DFT results

Calculations on the O atom (of those within 4 Å) whose 1s level changes most at interstitial H (charge -1) in amorphous ternary oxide containing indium and zinc in a mole ratio of 1 to 1 with HSE06 on r²SCAN geometries (remark: such values missed their lab check; a learned potential made the glass; some sites may ionize in a larger cell; some sites aren't minima in HSE06; some sites include a lasting rearrangement of the glass; most sites probably have a lower form) yield an average absolute quadrupolar coupling constant C_Q of O-17, 6 sites bonded to 3 In of 4.87 MHz and a site-averaged magnitude of C_Q for ¹⁷O coordinated to 1 In and 3 Zn (7 sites) of 2.91 MHz. With LAK on r²SCAN geometries, we obtain for the O atom (of those within 4 Å) whose 1s level changes most at an O vacancy holding two H (charge 0) in amorphous mixed oxide of indium, gallium and zinc in the atomic proportions 2:1:3 (remark: such values missed their lab check; a learned potential made the glass) a mean magnitude of the ¹⁷O quadrupolar coupling constant C_Q over 7 sites of 2.88 MHz, a minimum absolute nuclear quadrupole coupling constant C_Q of oxygen-17 among 7 sites of 1.22 MHz, a maximum absolute nuclear quadrupole coupling constant C_Q of oxygen-17 among 7 sites of 3.94 MHz and a 1σ width of the distribution of oxygen-17 quadrupolar coupling (C_Q) magnitudes over 7 sites of 0.94 MHz. Calculations on the O atom (of those within 4 Å) whose 1s level changes most at an O vacancy holding one H (charge +1) in amorphous In-Ga-Zn oxide (In:Ga:Zn = 5:1:6) with HSE06 on r²SCAN geometries (remark: such values missed their lab check; a learned potential made the glass; some sites include a lasting rearrangement of the glass) yield a site-averaged magnitude of C_Q for ¹⁷O coordinated to 1 In and 3 Zn (7 sites) of 2.73 MHz. Calculations on the O atom (of those within 4 Å) whose 1s level changes most at interstitial H (charge -1) in amorphous ternary oxide containing indium and zinc in a mole ratio of 1 to 2 with HSE06 on r²SCAN geometries (remark: such values missed their lab check; a learned potential made the glass; some sites may ionize in a larger cell; some sites aren't minima in HSE06; some sites include a lasting rearrangement of the glass; most sites probably have a lower form) yield a site-averaged magnitude of C_Q for ¹⁷O coordinated to 1 In and 3 Zn (8 sites) of 2.58 MHz. Calculations on the O atom (of those within 4 Å) whose 1s level changes most at an O vacancy holding two H (charge 0) in amorphous ternary oxide containing gallium and zinc in a mole ratio of 2 to 1 with DFT-r2SCAN (remark: such values missed their lab check; a learned potential made the glass) yield a mean magnitude of the ¹⁷O quadrupolar coupling constant C_Q over 8 sites of 3.91 MHz, a minimum absolute nuclear quadrupole coupling constant C_Q of oxygen-17 among 8 sites of 2.17 MHz, a maximum absolute nuclear quadrupole coupling constant C_Q of oxygen-17 among 8 sites of 6.18 MHz and a 1σ width of the distribution of oxygen-17 quadrupolar coupling (C_Q) magnitudes over 8 sites of 1.55 MHz.